Computed values

We ran r2SCAN meta-GGA on SnGe5 (P3m1) and found that its a-axis lattice constant is 4.109 Å and its unit cell dimension c is 20.38 Å.
When a (11-20) film of NaAcTe2 (about 9 Å thick ({110} on the underlying cubic axes), with Bi for the outermost Ac) is calculated with HSEsol, the computed electronic band gap is 1.7 eV.